Relaxed structures from a DFT study of these cases:
- an O vacancy with added H near the interface of SiO2 on Si(001)
- an O vacancy near the interface of SiO2 on Si(001)

They can include metastable forms and reference structures, such as a clean host or a free molecule. Learned potentials proposed many of the starting structures, and made any amorphous part.

A periodic cell (H7O85Si166, charge +1), relaxed in r2SCAN:
258
Lattice="12.1738 0 0 0 12.1738 0 -0.3008 0.1299 29.8115" pbc="T T T"
O 0.972 8.317 -0.001
O 5.973 6.066 0.099
Si 9.359 11.25 0.096
O 3.817 1.375 0.213
Si 2.466 8.944 0.401
Si 2.264 0.921 0.54
O 10.422 10.097 0.479
Si 4.476 5.558 0.621
Si 11.727 7.677 0.626
Si 7.117 10.557 0.625
Si 5.295 1.912 0.699
Si 11.914 3.902 0.739
Si 7.46 6.612 0.672
Si 9.565 3.284 0.896
O 9.866 0.314 0.992
Si 2.325 10.974 1.68
Si 3.52 7.335 1.829
Si 6.117 0.067 1.926
Si 7.205 8.581 1.936
Si 10.909 9.429 1.92
Si 1.118 2.423 1.957
Si 8.415 4.96 2.039
Si 12.101 5.866 1.983
Si 4.814 3.734 2.056
Si 9.66 1.386 2.215
Si 4.178 11.544 3.149
Si 5.33 7.994 3.248
Si 0.52 10.401 3.168
Si 2.925 3.126 3.319
Si 1.768 6.627 3.263
Si 9.045 9.077 3.333
Si 7.809 0.671 3.437
Si 6.639 4.271 3.405
Si 10.252 5.54 3.393
Si 11.583 1.762 3.45
Si 3.551 1.203 4.567
Si 5.995 6.16 4.65
Si 1.128 8.531 4.55
Si 4.753 9.786 4.637
Si 10.881 3.658 4.698
Si 2.368 4.9 4.729
Si 8.445 10.943 4.676
Si -0.044 12.091 4.729
Si 7.204 2.465 4.787
Si 9.655 7.326 4.767
Si 1.786 0.585 6.025
Si 5.337 1.81 6.029
Si 11.527 7.946 6.029
Si 2.933 9.131 5.984
Si 6.598 10.345 6.02
Si 9.067 3.049 6.082
Si 0.527 4.278 6.056
Si 4.206 5.504 6.051
Si 7.805 6.712 6.069
Si 10.266 11.532 6.053
Si 9.672 1.202 7.405
Si 1.151 2.426 7.382
Si 4.782 3.648 7.396
Si 8.433 4.875 7.423
Si -0.069 6.106 7.402
Si 3.569 7.326 7.394
Si 7.207 8.535 7.422
Si 10.882 9.73 7.428
Si 2.363 10.941 7.393
Si 5.989 12.169 7.391
Si 7.829 0.605 8.745
Si 11.5 1.822 8.754
Si 2.967 3.038 8.761
Si 6.608 4.237 8.773
Si 10.275 5.486 8.761
Si 1.757 6.686 8.765
Si 5.392 7.909 8.784
Si 9.047 9.117 8.786
Si 0.535 10.363 8.768
Si 4.178 11.542 8.766
Si 3.573 1.207 10.125
Si 7.241 2.419 10.132
Si 10.9 3.652 10.12
Si 2.374 4.853 10.135
Si 5.991 6.059 10.145
Si 9.64 7.27 10.145
Si 1.129 8.515 10.102
Si 4.793 9.735 10.14
Si 8.441 10.968 10.12
Si -0.07 12.192 10.133
Si 1.749 0.613 11.509
Si 5.414 1.794 11.48
Si 9.073 3.054 11.488
Si 0.568 4.216 11.497
Si 4.178 5.449 11.536
Si 7.82 6.642 11.521
Si 11.484 7.89 11.464
Si 2.949 9.101 11.459
Si 6.622 10.359 11.489
Si 10.267 11.594 11.48
Si -0.028 6.058 12.81
Si 7.198 8.506 12.814
Si 10.832 9.724 12.781
Si 2.337 10.914 12.803
Si 9.695 1.259 12.866
Si 1.178 2.42 12.938
Si 4.824 3.593 12.871
Si 8.442 4.818 12.924
Si 3.545 7.309 12.862
Si 6.026 12.176 12.879
Si 9.004 9.155 14.149
Si 0.486 10.281 14.115
Si 7.874 0.685 14.229
Si 10.356 5.471 14.176
Si 1.744 6.649 14.247
Si 5.376 7.942 14.185
Si 4.152 11.505 14.162
Si 11.502 1.826 14.299
Si 3.068 2.936 14.299
Si 6.594 4.179 14.308
Si 9.714 7.335 15.446
Si 5.983 6.128 15.505
Si 8.414 10.992 15.518
Si -0.124 12.046 15.523
Si 2.541 4.838 15.586
Si 1.042 8.488 15.561
Si 4.784 9.737 15.585
Si 3.597 1.044 15.667
Si 10.899 3.703 15.662
Si 7.169 2.35 15.788
Si 7.932 6.572 16.693
Si 2.825 9.3 16.822
Si 6.451 10.894 16.814
Si 8.88 3.545 16.939
Si 0.716 4.218 16.887
Si 11.273 8.265 16.949
Si 10.313 11.226 16.887
Si 1.783 12.211 16.855
Si 5.552 1.012 17.029
Si 4.332 5.519 17.045
O 8.262 5.046 17.19
O 2.33 10.755 17.378
O 10.755 9.733 17.472
H 4.798 4.288 17.749
O 0.626 5.796 17.716
H 1.489 6.25 17.707
O 7.864 7.613 17.956
O 3.015 8.308 18.14
H 10.077 12.1 18.065
O 1.273 0.714 18.249
O 1.035 3.301 18.182
O 6.91 10.16 18.224
O 9.297 3.148 18.476
Si 11.614 6.663 18.685
Si 4.165 7.271 18.665
O 10.48 5.538 18.829
O 5.529 8.099 18.948
Si 7.042 8.675 18.856
Si 1.599 2.057 19.065
Si 4.62 1.337 19.221
O 3.206 2.181 19.225
Si 9.765 4.259 19.57
O 4.34 12.017 19.831
O 0.307 6.865 20.018
O 3.725 6.709 20.136
O 5.601 2.169 20.203
O 7.849 8.82 20.248
O 8.534 4.828 20.417
O 0.811 2 20.471
O 10.887 3.564 20.465
H 2.09 11.121 20.592
O 6.136 5.795 20.726
O 7.973 1.453 21.028
O 10.568 0.981 21.063
Si 3.437 11.421 21.071
Si 11.549 2.274 21.167
O 8.785 11.159 21.16
H 2.385 8.346 21.269
Si 4.761 6.378 21.364
Si 6.566 2.08 21.5
Si 7.34 5.016 21.478
Si 9.123 0.492 21.631
Si 0.458 7.229 21.606
Si 8.081 9.757 21.561
O 4.083 10.063 21.678
O 1.593 8.35 21.811
O 6.824 3.585 22.029
O 11.199 7.827 22.018
O 3.391 0.374 22.227
O 5.09 7.732 22.172
O 6.623 9.969 22.215
O 4.104 5.227 22.265
O 0.756 5.892 22.481
Si 5.196 9.299 22.567
O 5.881 1.185 22.672
O 11.76 2.695 22.708
O 9.029 9.064 22.654
O 7.769 5.922 22.75
O 9.065 0.651 23.241
Si 4.351 1.185 23.237
O 3.846 2.714 23.19
O 9.893 4.568 23.17
Si 10.306 8.308 23.268
Si 3.87 4.274 23.549
Si 10.987 3.573 23.829
Si 8.929 5.678 23.857
Si 1.053 5.469 24.027
O 2.424 4.648 24.138
O 9.763 7.036 24.116
O 11.233 9.217 24.233
O 4.99 9.451 24.17
O 11.315 0.273 24.448
Si 9.877 0.993 24.593
O -0.107 4.487 24.601
O 4.264 0.488 24.702
O 5.02 4.53 24.662
O 10.159 2.576 24.79
O 1.131 6.796 24.928
O 1.712 12.014 24.974
O 4.798 7.073 25.102
O 8.347 5.131 25.249
Si 5.432 8.523 25.434
O 7.059 8.51 25.595
Si 0.23 12.189 25.605
Si 3.1 0.131 25.777
Si 4.927 5.642 25.838
O 9.071 0.47 25.87
Si 11.161 9.424 25.851
O 9.573 9.447 26.127
O -0.256 10.794 26.307
Si 1.115 7.424 26.421
O 2.26 8.565 26.479
O 0.318 1.35 26.559
O 11.861 8.173 26.618
Si 8.051 9.287 26.628
O 2.914 1.426 26.74
Si 7.724 5.099 26.736
O 3.649 5.263 26.725
O 6.254 5.767 26.74
O 3.328 11.036 26.747
O 7.441 10.78 26.792
O 4.817 8.989 26.861
O 7.441 3.581 27.189
Si 8.281 12.115 27.161
Si 3.327 9.501 27.252
Si 1.556 1.952 27.461
O 1.363 6.226 27.503
O 1.733 3.574 27.609
O 7.28 1.058 27.735
O 8.716 5.91 27.733
Si 2.454 5.036 27.778
O 8.137 8.495 28.035
O 9.319 11.727 28.341
Si 7.284 2.53 28.399
Si 8.724 7.17 28.786
O 3.022 9.377 28.839
O 1.268 1.228 28.884
H -0.158 4.267 29.142
O 5.895 2.604 29.245
O 3.139 5.209 29.241
H 6.021 10.466 29.199
O 8.564 2.809 29.341
O 10.258 7.434 29.314

A periodic cell (H7O85Si166, charge +3), relaxed in HSE06:
258
Lattice="12.1738 0 0 0 12.1738 0 -0.3008 0.1299 29.8115" pbc="T T T"
O 0.95 8.316 0.018
O 5.973 6.085 0.101
O 3.801 1.382 0.231
Si 9.359 11.24 0.165
Si 2.441 8.944 0.4
O 10.413 10.075 0.513
Si 2.254 0.916 0.554
Si 4.486 5.558 0.62
Si 11.718 7.665 0.646
Si 5.281 1.92 0.693
Si 11.897 3.909 0.74
Si 7.46 6.627 0.661
Si 7.113 10.571 0.659
Si 9.551 3.285 0.897
O 9.888 0.293 1.057
Si 2.316 10.978 1.683
Si 3.511 7.34 1.812
Si 6.103 0.089 1.932
Si 7.199 8.59 1.939
Si 10.906 9.417 1.946
Si 1.108 2.44 1.951
Si 8.411 4.977 2.032
Si 12.096 5.862 1.997
Si 4.816 3.745 2.056
Si 9.656 1.407 2.231
Si 4.162 11.571 3.142
Si 5.312 8.018 3.229
Si 0.51 10.425 3.166
Si 2.911 3.161 3.303
Si 1.76 6.653 3.254
Si 9.028 9.1 3.339
Si 7.791 0.708 3.436
Si 6.633 4.302 3.398
Si 10.236 5.57 3.387
Si 11.577 1.804 3.454
Si 3.536 1.241 4.544
Si 1.12 8.563 4.535
Si 5.98 6.196 4.629
Si 4.741 9.817 4.615
Si 10.87 3.7 4.689
Si 2.358 4.935 4.715
Si 8.432 10.98 4.66
Si 12.118 12.125 4.714
Si 7.194 2.506 4.78
Si 9.642 7.356 4.762
Si 1.772 0.639 6
Si 5.317 1.862 6.001
Si 0.512 4.335 6.038
Si 4.192 5.556 6.027
Si 7.783 6.759 6.047
Si 11.514 7.995 6.008
Si 2.918 9.182 5.958
Si 6.58 10.393 5.989
Si 10.25 11.582 6.03
Si 9.055 3.099 6.065
Si 5.972 0.047 7.35
Si 9.658 1.255 7.376
Si 1.136 2.483 7.35
Si 4.767 3.704 7.36
Si 8.418 4.931 7.393
Si 12.088 6.165 7.379
Si 3.552 7.385 7.359
Si 7.189 8.592 7.386
Si 10.867 9.784 7.398
Si 2.349 10.998 7.358
Si 7.806 0.664 8.699
Si 11.481 1.895 8.715
Si 2.951 3.11 8.718
Si 6.59 4.304 8.729
Si 10.251 5.562 8.73
Si 1.739 6.763 8.728
Si 5.369 7.987 8.739
Si 9.023 9.186 8.743
Si 0.517 10.439 8.726
Si 4.16 11.615 8.722
Si -0.093 0.095 10.087
Si 3.562 1.284 10.073
Si 7.215 2.482 10.07
Si 10.877 3.729 10.075
Si 2.366 4.934 10.08
Si 5.974 6.14 10.08
Si 9.61 7.354 10.107
Si 1.113 8.6 10.057
Si 4.778 9.818 10.094
Si 8.418 11.035 10.075
Si 1.727 0.71 11.441
Si 5.396 1.877 11.427
Si 9.037 3.121 11.417
Si 0.555 4.312 11.429
Si 11.455 8.002 11.407
Si 2.929 9.204 11.409
Si 6.597 10.457 11.447
Si 10.237 11.681 11.425
Si 4.174 5.535 11.469
Si 7.775 6.746 11.471
Si -0.048 6.169 12.719
Si 10.812 9.831 12.742
Si 2.331 11.031 12.741
Si 6.012 0.102 12.836
Si 9.645 1.337 12.807
Si 4.804 3.686 12.801
Si 8.369 4.889 12.82
Si 3.578 7.411 12.778
Si 7.145 8.608 12.779
Si 1.155 2.521 12.859
Si 10.297 5.551 14.009
Si 1.745 6.792 14.123
Si 8.955 9.305 14.091
Si 0.466 10.451 14.059
Si 4.13 11.638 14.104
Si 7.839 0.79 14.21
Si 11.471 1.916 14.185
Si 3.041 3.039 14.208
Si 5.34 8.062 14.193
Si 6.56 4.256 14.254
Si 9.609 7.372 15.283
Si 10.784 3.772 15.502
Si 2.576 4.987 15.454
Si 5.981 6.205 15.458
Si 1.211 8.662 15.461
Si 8.37 11.107 15.523
Si -0.141 12.209 15.49
Si 3.594 1.183 15.597
Si 4.74 9.908 15.565
Si 7.131 2.465 15.769
Si 0.513 4.79 16.373
Si 11.285 8.512 16.351
Si 7.917 6.643 16.667
Si 1.749 0.346 16.815
Si 6.403 11.011 16.82
Si 10.304 11.347 16.83
Si 8.854 3.65 16.923
Si 2.814 9.607 16.9
Si 5.497 1.135 17.026
Si 4.278 5.657 16.957
O 8.361 5.181 17.242
O 10.799 9.779 17.21
O 2.23 11.046 17.427
O 0.398 5.843 17.616
H 4.655 4.464 17.766
O 7.824 7.767 17.829
O 1.24 1.35 18.009
H 10.119 12.06 18.116
O 3.066 8.585 18.194
O 6.758 10.212 18.227
O 9.293 3.115 18.395
Si 4.131 7.415 18.532
Si 6.993 8.729 18.817
O 1.047 3.812 19.032
O 5.532 8.025 18.994
Si 0.23 5.22 19.129
Si 4.587 1.369 19.261
Si 1.586 2.274 19.292
O 10.819 5.131 19.329
O 3.203 2.263 19.422
Si 9.743 3.964 19.707
O 4.267 12.026 19.775
O 3.71 6.646 20.062
O 5.704 2.058 20.197
O 0.906 6.246 20.19
H 2.745 6.514 20.211
O 7.793 8.78 20.196
O 8.473 4.654 20.396
O 0.769 1.719 20.568
O 10.598 2.984 20.606
H 2.176 10.897 20.652
O 6.084 5.681 20.803
O 8.071 1.396 21.141
Si 3.5 11.359 21.068
O 8.637 11.062 21.161
Si 11.53 1.914 21.345
O 10.642 0.564 21.36
Si 6.614 1.966 21.536
Si 7.331 4.887 21.506
Si 4.752 6.297 21.452
Si 8.138 9.59 21.555
Si 0.645 6.804 21.729
O 4.336 10.11 21.664
Si 9.091 0.3 21.768
O 11.436 7.575 21.935
O 1.925 7.778 21.912
O 6.797 3.478 22.074
O 3.38 0.316 22.208
O 5.018 7.677 22.166
O 3.944 5.195 22.273
O 9.303 8.903 22.391
O 6.798 9.637 22.432
Si 5.264 9.22 22.626
O 5.89 1.044 22.655
O 0.702 5.496 22.653
O 7.825 5.795 22.742
H 1.955 8.337 22.691
O 11.805 2.535 22.803
O 3.926 2.652 23.116
Si 10.485 8.136 23.137
Si 4.36 1.104 23.221
O 9.98 4.464 23.186
O 8.942 0.394 23.369
Si 3.859 4.179 23.569
Si 9.001 5.575 23.845
Si 10.981 3.409 23.895
O 9.851 6.933 24.006
O 11.36 9.057 24.141
Si 1.042 5.189 24.212
O 4.929 9.368 24.196
O 2.434 4.406 24.264
O 11.273 0.195 24.472
O 5.04 4.508 24.611
O 4.241 0.437 24.686
Si 9.811 0.852 24.651
O 10.03 2.447 24.753
O -0.122 4.23 24.79
O 1.69 11.973 24.932
O 1.149 6.6 24.97
O 4.798 7.013 25.135
O 8.432 5.093 25.26
Si 5.418 8.467 25.473
O 7.04 8.48 25.583
Si 0.218 12.107 25.598
Si 4.952 5.571 25.842
Si 11.187 9.307 25.76
Si 3.071 12.243 25.753
O 9.081 0.404 25.977
O 9.586 9.366 25.963
O -0.231 10.669 26.234
Si 1.119 7.315 26.436
O 2.251 8.469 26.457
O 0.313 1.248 26.574
O 11.856 8.058 26.56
Si 8.095 9.229 26.575
O 2.898 1.345 26.734
Si 7.772 5.022 26.736
O 3.687 5.158 26.73
O 6.299 5.683 26.7
O 3.286 10.95 26.684
O 7.481 10.706 26.82
O 4.791 8.932 26.886
O 7.472 3.501 27.164
Si 3.29 9.438 27.24
Si 8.265 12.053 27.241
Si 1.549 1.879 27.466
O 1.395 6.142 27.525
O 1.752 3.5 27.61
O 7.25 0.996 27.788
Si 2.49 4.951 27.792
O 8.729 5.824 27.766
O 8.23 8.423 27.958
Si 7.274 2.49 28.407
O 9.308 11.698 28.412
Si 8.749 7.12 28.776
O 2.965 9.361 28.818
O 1.262 1.183 28.896
H -0.171 4.289 29.147
O 5.876 2.6 29.233
O 3.172 5.159 29.243
H 6.045 10.488 29.216
O 10.265 7.39 29.335
O 8.536 2.794 29.359

A periodic cell (H7O85Si166, charge +2, net moment 1 μB), relaxed in HSE06:
258
Lattice="12.1738 0 0 0 12.1738 0 -0.3008 0.1299 29.8115" pbc="T T T"
O 0.946 8.321 0.018
O 5.971 6.09 0.098
O 3.8 1.39 0.228
Si 9.357 11.243 0.173
Si 2.438 8.947 0.402
O 10.414 10.081 0.519
Si 2.256 0.919 0.558
Si 4.485 5.561 0.621
Si 11.715 7.669 0.649
Si 5.282 1.927 0.692
Si 11.896 3.914 0.743
Si 7.458 6.631 0.662
Si 7.111 10.577 0.665
Si 9.551 3.291 0.902
O 9.885 0.302 1.056
Si 2.317 10.982 1.687
Si 3.509 7.344 1.812
Si 6.102 0.097 1.935
Si 7.198 8.594 1.941
Si 1.108 2.445 1.952
Si 8.409 4.983 2.034
Si 12.094 5.868 1.999
Si 10.906 9.421 1.952
Si 4.816 3.75 2.057
Si 9.655 1.413 2.235
Si 4.161 11.579 3.146
Si 5.31 8.024 3.232
Si 0.51 10.431 3.17
Si 2.911 3.168 3.305
Si 1.758 6.659 3.257
Si 9.027 9.107 3.343
Si 7.79 0.716 3.439
Si 6.632 4.31 3.401
Si 10.234 5.577 3.39
Si 11.576 1.811 3.456
Si 3.534 1.249 4.549
Si 1.119 8.569 4.54
Si 5.979 6.204 4.632
Si 4.741 9.824 4.618
Si 10.867 3.708 4.693
Si 2.357 4.942 4.718
Si 8.43 10.988 4.664
Si 12.117 12.133 4.717
Si 7.193 2.515 4.784
Si 9.64 7.364 4.766
Si 1.769 0.648 6.004
Si 5.316 1.871 6.005
Si 0.509 4.344 6.041
Si 4.19 5.566 6.03
Si 11.512 8.004 6.012
Si 2.917 9.19 5.962
Si 6.579 10.402 5.995
Si 10.249 11.591 6.034
Si 9.052 3.11 6.07
Si 7.781 6.768 6.051
Si 5.972 0.059 7.355
Si 9.658 1.266 7.38
Si 1.133 2.493 7.355
Si 4.765 3.716 7.364
Si 8.415 4.942 7.4
Si 12.086 6.175 7.384
Si 3.551 7.395 7.363
Si 7.188 8.601 7.391
Si 10.865 9.793 7.402
Si 2.346 11.008 7.361
Si 7.808 0.676 8.705
Si 11.479 1.906 8.722
Si 2.948 3.125 8.72
Si 6.585 4.318 8.736
Si 10.248 5.574 8.736
Si 1.736 6.776 8.733
Si 5.366 7.998 8.744
Si 9.022 9.195 8.748
Si 0.515 10.448 8.731
Si 4.158 11.624 8.723
Si -0.096 0.104 10.092
Si 3.557 1.296 10.069
Si 7.219 2.498 10.076
Si 10.877 3.743 10.083
Si 2.36 4.948 10.087
Si 5.968 6.153 10.091
Si 9.609 7.365 10.115
Si 1.109 8.61 10.065
Si 4.774 9.829 10.096
Si 8.417 11.045 10.079
Si 1.73 0.719 11.439
Si 5.395 1.887 11.42
Si 9.038 3.143 11.429
Si 0.549 4.335 11.441
Si 11.451 8.018 11.419
Si 2.927 9.222 11.412
Si 6.594 10.463 11.447
Si 10.237 11.682 11.432
Si 4.161 5.556 11.48
Si 7.771 6.76 11.477
Si -0.052 6.189 12.741
Si 2.315 11.043 12.746
Si 6.007 0.113 12.829
Si 9.644 1.346 12.802
Si 4.807 3.696 12.79
Si 8.383 4.917 12.838
Si 3.555 7.431 12.796
Si 7.155 8.625 12.785
Si 10.811 9.842 12.763
Si 1.153 2.532 12.85
Si 10.289 5.62 14.049
Si 8.963 9.279 14.109
Si 0.477 10.439 14.075
Si 4.126 11.643 14.095
Si 7.835 0.793 14.2
Si 11.473 1.921 14.178
Si 3.045 3.049 14.194
Si 6.559 4.269 14.247
Si 1.715 6.858 14.16
Si 5.339 8.074 14.181
Si 2.58 5.01 15.415
Si 5.994 6.221 15.445
Si 9.704 7.454 15.373
Si 10.78 3.785 15.475
Si 1.066 8.68 15.534
Si 8.371 11.107 15.499
Si -0.149 12.21 15.476
Si 3.587 1.19 15.588
Si 4.719 9.907 15.557
Si 7.132 2.471 15.757
Si 0.528 4.76 16.338
Si 7.953 6.655 16.627
Si 1.741 0.346 16.803
Si 11.293 8.396 16.829
Si 6.403 11.001 16.792
Si 10.29 11.37 16.821
Si 8.859 3.659 16.905
Si 4.279 5.669 16.93
Si 2.768 9.591 16.864
Si 5.5 1.126 17.006
O 8.355 5.181 17.226
O 10.752 9.867 17.327
O 2.24 11.055 17.414
O 0.475 5.726 17.641
H 4.651 4.476 17.745
O 7.796 7.744 17.825
O 1.25 1.356 18.007
H 10.065 12.209 18.026
O 3.06 8.592 18.183
O 6.755 10.204 18.206
O 9.305 3.121 18.376
Si 4.123 7.424 18.508
Si 6.981 8.721 18.798
O 5.516 8.032 19.005
O 1.087 3.769 19.166
Si 0.271 5.171 19.161
Si 4.613 1.333 19.251
Si 1.602 2.221 19.326
O 10.859 5.095 19.374
O 3.217 2.194 19.462
Si 9.763 3.935 19.702
O 4.325 11.987 19.78
O 3.709 6.632 20.045
O 5.728 2.035 20.188
O 0.94 6.239 20.194
H 2.742 6.474 20.18
O 7.78 8.774 20.183
O 8.495 4.624 20.404
O 0.77 1.623 20.58
O 10.592 2.91 20.58
H 2.2 10.884 20.627
O 6.094 5.669 20.786
Si 3.525 11.333 21.053
O 8.087 1.397 21.167
O 8.602 11.054 21.171
Si 11.532 1.863 21.34
O 10.641 0.517 21.405
Si 4.751 6.277 21.421
Si 6.621 1.959 21.534
Si 7.338 4.875 21.492
Si 8.128 9.569 21.543
Si 0.661 6.803 21.721
O 4.339 10.078 21.666
Si 9.081 0.277 21.787
O 11.452 7.578 21.927
O 1.938 7.774 21.932
O 6.789 3.474 22.07
O 3.396 0.287 22.201
O 3.95 5.168 22.246
O 5.017 7.641 22.17
O 9.311 8.895 22.371
O 6.802 9.592 22.444
O 0.698 5.495 22.649
Si 5.264 9.184 22.623
O 5.896 1.041 22.659
O 7.827 5.784 22.733
H 1.934 8.367 22.685
O 11.81 2.523 22.785
O 3.915 2.633 23.113
Si 10.491 8.13 23.12
Si 4.362 1.088 23.211
O 9.988 4.459 23.173
O 8.925 0.36 23.391
Si 3.86 4.166 23.548
Si 9.006 5.569 23.831
Si 10.987 3.398 23.874
O 9.856 6.928 23.991
O 11.357 9.052 24.135
Si 1.044 5.181 24.201
O 4.925 9.347 24.194
O 2.439 4.405 24.25
O 11.27 0.189 24.475
O 5.038 4.497 24.597
O 4.24 0.428 24.682
Si 9.807 0.845 24.651
O 10.027 2.441 24.73
O -0.116 4.212 24.776
O 1.687 11.967 24.93
O 1.146 6.587 24.971
O 4.793 7 25.142
O 8.443 5.092 25.252
Si 5.413 8.455 25.473
O 7.035 8.474 25.59
Si 0.216 12.1 25.598
Si 3.07 12.237 25.748
Si 4.951 5.552 25.832
Si 11.185 9.298 25.753
O 9.094 0.418 25.996
O 9.584 9.359 25.96
O -0.232 10.659 26.231
Si 1.118 7.305 26.432
O 2.247 8.462 26.455
O 0.313 1.238 26.577
O 11.854 8.049 26.554
Si 8.093 9.229 26.573
O 2.897 1.337 26.732
Si 7.778 5.019 26.727
O 3.689 5.137 26.725
O 6.3 5.665 26.688
O 3.283 10.943 26.679
O 7.485 10.709 26.81
O 4.786 8.925 26.886
O 7.487 3.496 27.161
Si 3.285 9.432 27.238
Si 8.267 12.055 27.246
Si 1.55 1.871 27.467
O 1.399 6.135 27.523
O 1.752 3.492 27.612
O 7.251 0.996 27.794
Si 2.493 4.943 27.79
O 8.726 5.831 27.759
O 8.229 8.43 27.96
Si 7.277 2.492 28.408
O 9.305 11.692 28.417
Si 8.746 7.123 28.776
O 2.96 9.361 28.815
O 1.264 1.177 28.897
H -0.174 4.295 29.149
O 5.877 2.607 29.229
O 3.175 5.158 29.24
H 6.05 10.496 29.217
O 10.262 7.395 29.334
O 8.537 2.798 29.363
